{"formula": "MnSi2", "sg": "P4/mmm", "xc": "r²SCAN", "Debye temperature derived from elastic moduli [K]": 673.7}
{"formula": "AgAl2AsSe2", "sg": "I-4m2", "xc": "GGA-PBEsol", "Debye temperature derived from elastic moduli [K]": 258.2}
{"formula": "monoclinic YSi₂", "sg": "C2/m, No. 12", "xc": "PET-MAD-S 1.6 (machine-learned potential)", "Debye temperature derived from elastic moduli [K]": 396.9}
{"formula": "Ti2SiMoC4", "sg": "C2/m", "xc": "GGA-PBEsol", "Debye temperature derived from elastic moduli [K]": 884.0}
{"formula": "monoclinic Ba₃Sr₃SnPb₂Ge₃", "sg": "C2, No. 5", "xc": "r²SCAN", "Debye temperature derived from elastic moduli [K]": 196.5}
{"formula": "orthorhombic ZnTiO₃", "sg": "Pnma, No. 62", "xc": "GGA-PBEsol", "Debye temperature derived from elastic moduli [K]": 655.5}
{"formula": "monoclinic Cu₄ZnAl", "sg": "C2/m, No. 12", "xc": "GGA-PBEsol", "Debye temperature derived from elastic moduli [K]": 342.6}
{"formula": "monoclinic Ru₇Ga₃", "sg": "C2/m, No. 12", "xc": "GGA-PBEsol", "Debye temperature derived from elastic moduli [K]": 373.4}
{"formula": "MgCd4STe4", "sg": "I-4m2", "xc": "r²SCAN", "Debye temperature derived from elastic moduli [K]": 174.8}
{"formula": "orthorhombic K₂ZnSe₂", "sg": "Ibam, No. 72", "xc": "GGA-PBEsol", "Debye temperature derived from elastic moduli [K]": 191.5}
{"formula": "orthorhombic Ta₂Nb₂Ru₅", "sg": "Immm, No. 71", "xc": "GGA-PBEsol", "Debye temperature derived from elastic moduli [K]": 377.7}
{"formula": "orthorhombic CaYIr₂Ga", "sg": "Imm2, No. 44", "xc": "HSE", "Debye temperature derived from elastic moduli [K]": 264.6}